Calculated properties

With HSE06, we obtain for interstitial Pt in α-Al2O3 (space group R-3c) (charge +1, spin 1/2, about C1 symmetry, nucleus: O with 4 Al at 1.91 to 2.03 Å and 1 Pt at 2.31 Å, 2.31 Å from the atom with the most spin) a net p spin on the atom (in its PAW sphere) of 0.066 electrons.
Calculations on the C_{O}–Fe_{Ga} center in beta-Ga2O3 (space group C2/m) (charge +1, spin 2, on the Ga site with 6 O at a mean 2.00 Å and the O site with 3 Ga at a mean 1.87 Å, about Cs symmetry, nucleus: O with 3 Ga at 1.87 to 2.09 Å and 1 Fe at 2.01 Å, 2.01 Å from the atom with the most spin) with HSE06 (remark: may be spin-contaminated) yield a net p spin on the atom (in its PAW sphere) of 0.072 electrons.
Calculations on the point defect Co_{Zr} in monoclinic ZrO2 (space group P21/c) (charge +2, spin 5/2, about C1 symmetry, nucleus: O with 1 Co at 2.08 Å and 3 Zr at 2.11 to 2.23 Å, 2.08 Å from the atom with the most spin) with HSE06 (remark: a lower, rearranged state exists; the ground state is unsure) yield a net p spin on the atom (in its PAW sphere) of 0.086 electrons.
With HSE06, we obtain for Mg on Si's site next to interstitial K in α-quartz SiO2 (space group P3221) (charge 0, spin 1/2, about C1 symmetry, nucleus: O with 2 Si at 1.62 Å, 2.54 Å from the atom with the most spin) (remark: HSE06, which gave the structure, may spread the hole too far) a net p spin on the atom (in its PAW sphere) of 0.036 electrons.
Calculations on the point defect Zn_{Hf} in ordered Hf0.5Zr0.5O2 (space group Pc) (polar orthorhombic phase, Hf and Zr in alternate (001) planes, charge -1, spin 1/2, about C1 symmetry, nucleus: O with 2 Hf at 2.02 to 2.22 Å and 1 Zr at 2.17 Å, 2.59 Å from the atom with the most spin) with HSE06 (remark: this charge is never the stable one) yield a net p spin on the atom (in its PAW sphere) of 0.065 electrons.
Calculations on the point defect Cr_{B} in cubic BN (charge 0, spin 3/2, about C2v symmetry, nucleus: N with 3 B at 1.49 to 1.53 Å and 1 Cr at 1.81 Å, 1.81 Å from the atom with the most spin, mean of 2 alike) with HSE06 yield a net p spin on the atom (in its PAW sphere) of 0.011 electrons.
Calculations on Ag on Zn's site next to Na on Zn's site in wurtzite ZnO (space group P63mc) (charge 0, spin 1, about Cs symmetry, nucleus: O with 3 Zn at 1.99 to 2.02 Å and 1 Ag at 2.10 Å, 2.1 Å from the atom with the most spin, mean of 2 alike) with HSE06 yield a net p spin on the atom (in its PAW sphere) of 0.310 electrons.
With HSE06, we obtain for the La_{Hf}–Cu_{i} center in monoclinic HfO2 (space group P21/c) (charge +1, spin 1/2, about C1 symmetry, nucleus: O with 1 Cu at 1.91 Å and 3 Hf at 2.13 to 2.20 Å, 1.91 Å from the atom with the most spin) a net p spin on the atom (in its PAW sphere) of 0.081 electrons.
Calculations on the point defect Cr_{Ti} in tetragonal SrTiO3 (charge +1, spin 1/2, about C1 symmetry, nucleus: O with 1 Cr at 1.76 Å, 1 Ti at 2.26 Å and 3 Sr at 2.60 to 2.80 Å, 1.76 Å from the atom with the most spin) with HSE06 (remark: some of the distortion may be the host's own) yield a net p spin on the atom (in its PAW sphere) of -0.069 electrons.
With HSE06, we obtain for F on O's site next to Si on Ge's site in alpha-quartz GeO2 (space group P3121) (charge 0, spin 1/2, about C1 symmetry, nucleus: O with 2 Ge at 1.74 to 1.78 Å, 1.78 Å from the atom with the most spin) (remark: this charge is never the stable one) a net p spin on the atom (in its PAW sphere) of 0.102 electrons.
Calculations on B on Si's site next to B on Si's site in Si2N2O (space group Cmc21) (charge -1, spin 1/2, about C1 symmetry, nucleus: O with 1 B at 1.46 Å and 1 Si at 1.61 Å, 2.47 Å from the atom with the most spin) with HSE06 yield a net p spin on the atom (in its PAW sphere) of 0.024 electrons.
Calculations on the Al_{Ti}–H_{i} center in rutile TiO2 (charge +1, spin 1/2, about C1 symmetry, nucleus: O with 2 Ti at 1.86 to 2.06 Å and 1 Al at 1.90 Å, 2.66 Å from the atom with the most spin) with HSE06 yield a net p spin on the atom (in its PAW sphere) of 0.026 electrons.